DFT results

Formula  Symmetry  Functional  Remark  Result
C10H10O4S2  P-1  HSE06+BSE  doubtful: the result may have an error that comes from the set-up or the analysis  energy of the lowest bright exciton 3.109 eV
W₂CrMn  Fm-3m, no. 225  SCAN+rVV10  -  calculated band gap 0.00 eV